Simulation summary

We ran MACE-MPA-0 (machine-learned potential) on purple gold (Al2Au) (+2% biaxial strain in the (111) plane, other dimensions held) and found that its energy relative to the unstrained cell is 10.87 meV/atom and its mean in-plane stress, positive in tension is 4.441 GPa.

We ran r2SCAN on Al4PbBaS8 (P422) (-1.5% biaxial strain in the (100) plane) and found that its energy relative to the unstrained cell is 3.417 meV/atom and its mean in-plane stress, positive in tension is -1.473 GPa.

When AgK2Cs3Sb2 (R-3m) (-3.6% biaxial strain in the (10-10) plane) is calculated with r2SCAN, the energy relative to the unstrained cell is 13.54 meV/atom and the mean in-plane stress, positive in tension is -1.475 GPa.

When wurtzstannite ZnCu2SiSe4 (+2% biaxial strain in the (010) plane) is calculated with SevenNet-0 (machine-learned potential), the energy relative to the unstrained cell is 4.658 meV/atom and the mean in-plane stress, positive in tension is 1.723 GPa.

We ran LDA on C3Si (Pmma) (+1.5% biaxial strain in the (001) plane) and found that its energy relative to the unstrained cell is 6.928 meV/atom and its mean in-plane stress, positive in tension is 9.088 GPa.

When ordered Si0.5Ge0.5O2 (I-4) (+1.8% shear strain between [100] and [001]) is calculated with SevenNet-l3i5 (machine-learned potential), the energy relative to the unstrained cell is 0.393 meV/atom and the shear stress is 0.430 GPa.

When HfBi2BaO6 (R3) (+1.5% shear strain between [0001] and [1-100]) is calculated with PBEsol, the energy relative to the unstrained cell is 0.288 meV/atom and the shear stress is 0.393 GPa.

When In4Se3 (Pnnm) (+3.6% shear strain between [010] and [001]) is calculated with r2SCAN, the energy relative to the unstrained cell is 2.711 meV/atom and the shear stress is 0.838 GPa.

When Ag6RbCsTe4 (C2/m) (-0.8% uniaxial strain along [001]) is calculated with r2SCAN, the energy relative to the unstrained cell is 0.104 meV/atom and the uniaxial stress, positive in tension is -0.106 GPa.

We ran OFR2 on L12 Cu3Pd (-0.75% uniaxial strain along [110]) and found that its energy relative to the unstrained cell is 0.590 meV/atom and its uniaxial stress, positive in tension is -1.209 GPa.

We ran MACE-MPA-0 (machine-learned potential) on Ga2BaB2O7 (Cmcm) (-4.5% biaxial strain in the (001) plane) and found that its energy relative to the unstrained cell is 34.45 meV/atom and its mean in-plane stress, positive in tension is -9.878 GPa.

We ran r2SCAN on Ga4BPAs4 (Imm2) (-1% biaxial strain in the (100) plane) and found that its energy relative to the unstrained cell is 2.441 meV/atom and its mean in-plane stress, positive in tension is -1.959 GPa.

When Zn2SiO4 (I-42d) (-2% uniaxial strain along [001]) is calculated with PBEsol, the energy relative to the unstrained cell is 1.207 meV/atom and the uniaxial stress, positive in tension is -1.604 GPa.

We ran MACE-MPA-0 (machine-learned potential) on Ga4ZnMnO8 (F-43m) (-1% biaxial strain in the (111) plane) and found that its energy relative to the unstrained cell is 2.155 meV/atom and its mean in-plane stress, positive in tension is -3.156 GPa.

We ran r2SCAN on Mo2La2C3 (C2/m) (+3% biaxial strain in the (100) plane) and found that its energy relative to the unstrained cell is 14.23 meV/atom and its mean in-plane stress, positive in tension is 4.301 GPa.

We ran SevenNet-l3i5 (machine-learned potential) on hcp Ni (P63/mmc) (+1.5% shear strain between [0001] and [1-100]) and found that its energy relative to the unstrained cell is 0.503 meV/atom and its shear stress is 0.991 GPa.